| Crystal | Symmetry | System | Theory | Remark | Result |
|---|---|---|---|---|---|
| wurtzite GaN | P63mc | B on Ga's site next to Be on Ga's site, net spin 1 μB at charge 0 and 0 μB at charge -1 | r²SCAN | the pair isn't bound at some charges; this method missed its lab check | acceptor ionization energy (0/-1) 0.41 eV; charge-state transition level (0/-1) under the CBM 1.95 eV |
| CH$_{3}$N(CH$_{2}$)CH$_{3}$* dissociating to CH$_{3}$N(CH$_{2}$)CH$_{2}$* + H* on Al/Cu-terminated η2-CuAl(001) (b < c < a) | - | - | harmonic transition-state theory on r2SCAN+rVV10//rev-vdW-DF2 | the same calculation in rev-vdW-DF2 missed its lab check on barriers | log10 of the forward rate constant in s⁻¹ at 200 °C -1.3; log10 of the forward rate constant in s⁻¹ at 300 °C 1.1; log10 of the forward rate constant in s⁻¹ at 400 °C 2.9; log10 of the reverse rate constant in s⁻¹ at 300 °C, per site at unit coverages 1.0 |
| cubic tantalum nitride | Fm$\bar{3}$m, No. 225 | free-standing (100) slab, 3.08 nm thick,, number of atomic layers: 14, T: 300 K, transport axis: [011] | r²SCAN | not checked against measurements; partly reconstructed from the ideal cut | ballistic electrical conductance per unit width with a rigid -0.2 eV shift of the Fermi level 55.9 G₀/nm; ballistic electrical conductance per unit width with a rigid -0.1 eV shift of the Fermi level 57.9 G₀/nm; ballistic electrical conductance per unit width with a rigid +0.1 eV shift of the Fermi level 59.2 G₀/nm; ballistic electrical conductance per unit width with a rigid +0.2 eV shift of the Fermi level 58.7 G₀/nm |
| polar orthorhombic (Pca21) Hf0.5Zr0.5O2 with Sr on 3.12% of the cation sites and compensating vacancies on 1.56% of the O sites | - | (111) film at -3% biaxial strain, one quasi-random Zr16Hf15SrO63 cell, lowest unconstrained path found for polarization reversal in 32 formula units | HSE06 on r2SCAN+rVV10 geometries | not checked against measurements | switching barrier E$_{b}$ 24.7 meV per formula unit |